First-principles data

the gas-phase dissociation Pt(CO)2(NH3) → Pt(CO)(NH3) + CO | r2SCAN-D4//ωB97X-D3(BJ) (remark: not checked against measurements) | BDE(0 K) 0.92 eV
amorphous InGaZnO_x (In/Ga/Zn molar ratio 3/1/1), In atom (bonded to 5 O; 3.97 Å from the defect) at an O vacancy holding one H (charge -1; as H on metal; the missing O was bonded to 3 In and 1 Ga; nearest metals Ga at 1.4 Å, In at 2.0 Å, In at 2.5 Å, In at 3.6 Å and Ga at 3.9 Å) | LAK on r2SCAN geometries (remark: such values missed their lab check, which had only other elements; a learned potential made the glass; metals trap two of the electrons, and in HSE06 such forms are almost never as stable as charge +1) | ¹¹⁵In C_Q 152 MHz
TMS-functionalized α-cristobalite SiO$_{2}$(101) with 2.4 O-TMS and 2.4 OH per nm², O atom (in O3; bonded to O, and to Si of the surface) of reacted O3 (turned into CH3O3 (with CH3 from the slab, on Si)), θ = 0.61 nm⁻² | r2SCAN on r2SCAN+rVV10 geometries (remark: one of several forms of this termination; other products may be lower; less sure, as electrons probably drifted into a level that the hole pulls down) | O Bader charge (core-hole state, incl. hole charge) -0.47 e | gain in QTAIM electron population of the adsorbate due to the core hole (exaggerates the charge transfer) 0.31
CH$_{3}$_Se defect in free-standing single-layer 2H-WSe$_{2}$ | hybrid DFT (HSE06) | stable defect charge q (E$_{F}$ = midgap) 1 e | most positive stable charge state 1 e | most negative stable charge state -1 e
reaction IrO(chd)* → Ir(chd)* + O* on Ir(111), chd: 1,3-cyclohexadiene | RPBE//rev-vdW-DF2 (remark: this method puts whole depositions too far uphill) | ΔE$_{r}$ (each adsorbed species calculated separately) -0.73 eV
gaseous B(PH3), name: (phosphine)boron | ωB97M-V//ωB97X-D3(BJ) (remark: not checked against measurements; a ground state's spin is unsure) | IE_v 6.96 eV | adiabatic IP 6.70 eV | E(neutral) − E(anion) with both at the neutral equilibrium geometry 0.35 eV | AEA 0.71 eV
interstitial O in amorphous In-Ga-Zn oxide (In:Ga:Zn = 1:2:1), at a site where it rests at charge 0 as a peroxide ion, with O bonded to Zn at 2.08 Å, Ga at 2.17 Å, In at 2.22 Å, and O bonded to Ga at 2.12 Å, In at 2.18 Å | DFT (r2SCAN) (remark: a learned potential made the glass; not checked against measurements, and a related check on crystals missed; a single hole may be bound too weakly; one site in one model; a lower form of another sort isn't counted; the holes would rather be in the valence band) | U_eff -0.68 eV
aqueous [Mg(C$_{2}$H$_{4}$NO$_{2}$)(H$_{2}$O)$_{4}$]⁺ ion, octahedral, singlet, ligand bound by 1 amine N and 1 carboxyl O; ligand, in any protonation state: glycinate | B3LYP-D4/C-PCM with 12 explicit outer waters | avg. d(Mg–O_carboxyl) 2.070 angstrom | d$_{av}$(Mg–N_amine) 2.197 angstrom | mean Mg–O(water) bond distance 2.102 angstrom | number of hydrogen bonds accepted from the solute by outer-shell water molecules 8 | number of hydrogen bonds accepted from outer-sphere water molecules 4
single gas-phase pair of neutral Be and Ti atoms, state: lowest found, energy reference: free atoms | scalar-relativistic r2SCAN (remark: not checked against measurements) | interaction energy ΔE$_{int}$ at 0.3 Å 876.6 eV | interaction energy ΔE$_{int}$ at 0.35 Å 603.1 eV | interaction energy ΔE$_{int}$ at 0.4 Å 430.2 eV | interaction energy ΔE$_{int}$ at 0.45 Å 317.4 eV | interaction energy ΔE$_{int}$ at 0.5 Å 241.0 eV
bare Ru(0001), reaction Hf(NMe2)4 → C8H23HfN4* + H* (by C-H scission; Hf(NMe2)4 = tetrakis(dimethylamido)hafnium) at a full inhibitor layer of 1,3-dimethylimidazol-2-ylidene (bound by IMe → C5H7N2* + ½ H2; 3.8 per nm²), less one molecule per cell,, 1.57 nm² cell, gas at 10 Pa | transition-state theory on r2SCAN+rVV10 (remark: not checked against measurements; assumes that the H is carried off; with estimated vibrations) | log10 of the site-normalised net rate (s⁻¹) at 150 °C, parallel reactions not considered -7.8 | log10 of the site-normalised net rate (s⁻¹) at 250 °C, parallel reactions not considered -7.6 | log10 of the site-normalised net rate (s⁻¹) at 350 °C, parallel reactions not considered -7.4
gaseous MoHF4, name: tetrafluorohydridomolybdenum | binary-encounter-Bethe (BEB) theory on Hartree-Fock orbitals with an ωB97M-V threshold (remark: not checked against measurements; Hartree-Fock's electronic state may differ from DFT's) | total electron-impact ionization cross section at 100 eV 7.51 Å² | total electron-impact ionization cross section at 200 eV 7.04 Å² | total electron-impact ionization cross section at 500 eV 4.72 Å² | total electron-impact ionization cross section at 1000 eV 3.03 Å²
glassy Hf$_{2}$Si$_{2}$O$_{5}$N$_{2}$, reaction Si-O + HF → Si-F + H-O of one molecule with one Si-O bond, lowest located in a site search for this bond type | rev-vdW-DF2 on r2SCAN+rVV10 geometries (remark: the same calculation in r2SCAN+rVV10 missed its lab check on reaction energies; a learned potential made the glass; the search is unsure in glasses with a metal; the attacked bond doesn't fully break) | net reaction energy E$_{rxn}$ (reference: molecule in vacuum and empty glass matrix, negative values favorable) -0.86 eV
[SnF$_{3}$(OH)$_{3}$]²⁻ + HF ⇌ [SnF$_{4}$(OH)$_{2}$]²⁻ + H$_{2}$O in water | DLPNO-CCSD(T)/CBS//B3LYP-D4 plus ωB97M-V/SMD solvation with no outer waters (remark: not checked against measurements, and ωB97M-V/SMD's mean absolute error on binding constants is 8.1 log units) | log10(K$_{eq}$) at T = 25 °C 9.1
Cl-covered Ge(110), reaction SiH2Cl2(g) + Cl* → H* + SiHCl3(g) (exchange with a surface group; the two bonds swap partners) at a surface Ge atom, 1.36 nm² cell | r2SCAN+rVV10 (remark: not checked against measurements; includes the strain of a crowded layer) | energy barrier measured from the adsorbed state 2.06 eV | E$_{TS}$ − E(separated reactants) 1.73 eV | reverse activation barrier measured from the adsorbed final state 2.76 eV | E$_{a}$,overall incl. desorption (largest energy increase from any state to a later one) 2.06 eV
reactant complex of the gas-phase protolysis MoOCl4 + (CH3)2NNH2 → MoO(CH3N(CH3)NH)Cl3 + HCl, in the singlet electronic state | r2SCAN-D4//ωB97X-D3(BJ) (remark: not checked against measurements) | enthalpy change from the free reactants at 298 K -76.7 kJ/mol
CF$_{2}$(a) → CF(a) + F(a) on the Co(0001) facet | rev-vdW-DF2 | TS C···F distance (bond cleavage) 1.79 angstrom | TS imaginary mode frequency with a frozen slab (absolute value) 321 cm⁻¹ | net atomic Bader charges summed over the adsorbate in the transition state -0.74 e | zero-point energy correction to the forward activation energy -0.03 eV
amorphous InGaZnO_x (In/Ga/Zn molar ratio 1/3/6), O atom (neighbours Zn at 1.91 Å (which has 4 O), Zn at 1.95 Å (4 O), Zn at 2.08 Å (5 O), In at 2.15 Å (5 O); 4.81 Å from the defect) at interstitial H (charge 0; as H on metal; nearest metals Zn at 1.7 Å, Zn at 1.7 Å, Zn at 2.6 Å, Zn at 3.3 Å and Ga at 3.4 Å) | HSE06 on r2SCAN geometries (remark: a learned potential made the glass; the structure isn't a minimum in HSE06; this form is never the stable one in HSE06) | s contribution to the local spin moment in the PAW sphere 0.003 electrons | n$_{p}$↑ − n$_{p}$↓ within the atomic PAW sphere 0.091 electrons
amorphous InGaZnO_x (In/Ga/Zn molar ratio 4/2/3), In atom (bonded to 5 O; 3.84 Å from the defect) at interstitial H (charge -1; as H on metal; nearest metals Zn at 1.6 Å, Zn at 2.0 Å, Ga at 2.5 Å, In at 3.2 Å and In at 3.2 Å) | DFT (r2SCAN) (remark: such values missed their lab check, which had only other elements; a learned potential made the glass; usually not the lowest form at this charge; the sign means little, as η is near 1) | ¹¹⁵In C_Q 89 MHz | η$_{Q}$ 0.93
free-standing (100) slab of monoclinic (P21/c) HfO$_{2}$ with 4 cation layers, pristine surface | r2SCAN+rVV10 (remark: not checked against measurements) | average cation Bader charge in cation layer 1 from the surface (averaged over both surfaces) 2.57 e | average cation Bader charge in cation layer 2 from the surface (averaged over both surfaces) 2.64 e
TaC (space group Fm-3m, no. 225), vacancy-mediated cobalt diffusion, substituting for Ta, as a complex with a vacant Ta site | PBEsol on r2SCAN geometries (remark: the same calculation in r2SCAN missed its lab check) | activation energy of diffusion at a fixed vacancy concentration 4.19 eV
amorphous GaZnO_x (Ga/Zn = 5/1), Ga atom (neighbours O at 1.82, 1.83 and 1.89 Å; nearest metal Ga at 2.66 Å; 4.67 Å from the defect) with the most spin in its sphere at an O vacancy holding one H (charge 0; as H on metal; the missing O was bonded to 2 Ga and 2 Zn; nearest metals Zn at 1.8 Å, Ga at 1.9 Å, Zn at 2.2 Å, Ga at 2.3 Å and Ga at 3.2 Å) | HSE06 on r2SCAN geometries (remark: not checked against measurements; a learned potential made the glass; this method's Ga and In couplings were 30 to 70% too small in two measured radicals; the isotropic part lacks core polarization; this form is never the stable one in HSE06) | isotropic hyperfine coupling a$_{iso}$ of gallium-69 1617 MHz | ⁶⁹Ga hyperfine tensor principal component with the smallest absolute value 1540 MHz | intermediate-magnitude principal value of the ⁶⁹Ga hyperfine tensor 1545 MHz | gallium-69 principal hyperfine parameter A of largest magnitude 1765 MHz
CaSi$_{2}$ (space group R-3m, no. 166) | RPBE + defect scattering theory (remark: not checked against measurements) | Δρ$_{0}$ per at.% excess Ca, Si(6c)-vacancy-compensated, dilute limit, site with NN Si at 2.38 Å 249 micro-ohm cm | ρ$_{0}$ per at.% excess Si (dilute limit, Ca vacancies) 51.3 micro-ohm cm
CH$_{3}$NCH$_{2}$ on Al/Sc-terminated Al$_{3}$Sc(111) | optB88-vdW//rev-vdW-DF2 (remark: the same calculation in rev-vdW-DF2 missed its lab check on binding energies) | adsorption free energy in the harmonic approximation at 200 °C and 10 Pa -0.73 eV | adsorption free energy in the harmonic approximation at 300 °C and 10 Pa -0.46 eV | adsorption free energy in the harmonic approximation at 400 °C and 10 Pa -0.20 eV
Zn/Zr co-substituted wurtzite AlN with cation-site fractions of 25% Zn and 25% Zr, unstressed single-domain crystal, disorder represented by a single Al$_{24}$Zn$_{12}$Zr$_{12}$N$_{48}$ quasirandom cell | DFT (PBEsol) (remark: the same calculation in r2SCAN+rVV10 missed its lab check) | d33 28.2 pm/V | d31 -10.2 pm/V | d15 -3.9 pm/V | clamped-film piezoelectric coefficient d33,f along c 15.07 pm/V
transfer of one hydrogen atom from adsorbed CH$_{3}$C(CH)CH$_{3}$ to the Mo/N-terminated β-Mo$_{2}$N(001) surface to leave adsorbed CH$_{3}$C(C)CH$_{3}$ | optB88-vdW//rev-vdW-DF2 (remark: the same calculation in rev-vdW-DF2 missed its lab check) | energy barrier for the surface reaction from the adsorbed initial state 0.22 eV
hydroxylated bixbyite In$_{2}$O$_{3}$(111) (3.4 bridging OH nm⁻²), reaction O-GaMe2* + H2O → O-GaMe(OH)* + CH4 (co-reactant's ligand exchange; following O-H* + GaMe3 → O-GaMe2* + CH4; the grafted Ga is bonded to one O and one OH of the surface), lateral cell area of 1.78 nm² | RPBE//r2SCAN+rVV10 (remark: not checked against measurements) | pre-reaction adsorption energy, negative when bound -0.43 eV | net reaction energy including product desorption, from separated reactants to separated products -0.10 eV | reaction energy at the most stable site found, from separated reactants to separated products -1.09 eV | reaction energy to the adsorbed product state, referenced to the separated reactants, before desorption 0.13 eV | energy required to desorb the gaseous product -0.23 eV
wurtzite GaN (space group P6$_{3}$mc, no. 186), nitrogen on the gallium site, charge -1, spin 1/2, about Cs symmetry, nucleus: Ga with 4 N at 1.92 to 1.99 Å, 2.75 Å from the atom with the most spin, mean of 2 alike | PBEsol on HSE06 geometries (remark: the isotropic part lacks core polarization) | A$_{iso}$(⁶⁹Ga) 201 MHz | axial hyperfine coupling constant b of ⁶⁹Ga (with A∥ = a + 2b) 10.3 MHz
reaction RhCp(CO)2(g) + 5/2 N2H4(g) → Rh(s) + 5 HCN(g) + 2 CO(g) + 5 H2(g) | r2SCAN+rVV10//rev-vdW-DF2 (remark: this method missed its lab check, putting depositions too far uphill) | reaction energy (electronic) 7.50 eV | free energy change of the reaction at 200 °C, 1 bar of each gas 0.28 eV | free energy change of the reaction at 300 °C, 1 bar of each gas -0.91 eV | free energy change of the reaction at 400 °C, 1 bar of each gas -2.11 eV
P-doped Σ7 (321)[-111] symmetric tilt grain boundary of bcc Mo, sitting substitutionally on Mo positions, solute excess counted as 5.38 solute atoms per nm² | DFT (r2SCAN) (remark: the solute changed the boundary's structure) | shortest phosphorus-molybdenum distance 2.39 angstrom | closest P-P approach 2.73 angstrom | Bader-analysis charge state of the phosphorus solute (negative = electrons gained) -0.95 e | solute-induced expansion normal to the boundary (relative to the clean boundary) -0.34 angstrom
ZnO (space group P6$_{3}$mc, no. 186), growth-type intrinsic stacking fault (I1) on (0001), 2% biaxial tensile strain in the plane, periodic repeat of 48 Å | HSE06 on r2SCAN geometries (remark: not checked against measurements) | calculated BGN 0.048 eV | valence band edge shift with respect to the perfect crystal 0.029 eV | ΔE$_{c}$ relative to the perfect crystal (positive = higher in energy) -0.019 eV | calculated bandgap of the fault-free crystal 2.545 eV
amorphous Si3N4 with 4.3 NH2 and 4.3 NH per nm², carrying the product of Mo(C6H6)2 → Mo(C6H6)* + C6H6, reaction Mo(C6H6)* + H2 → Mo(H2)* + C6H6 (with the co-reactant's H-H bond parted), slab cell with a surface area of 1.16 nm² | r2SCAN+rVV10 (remark: its edge-sharing tetrahedra may be unusually reactive; one patch of a glass that a learned potential made; the precursor's own reaction is doubtful; the slab has a lower form) | interatomic distance across the newly formed Mo–H bond in the relaxed product 1.71 angstrom
Cu (space group Fm-3m), Au on Cu's site at the coherent twin boundary on (111) | DFT (r2SCAN) | Bader charge on Au at the site closest to the fault plane -0.58 e | distance between gold and its closest atom, for Au on the site nearest the fault plane 2.588 angstrom | QTAIM charge of Au at a site remote from the fault -0.58 e | nearest-neighbor distance of Au far from the fault 2.588 angstrom | defect relaxation volume away from the fault, in the bulk-like region 7.0 Å3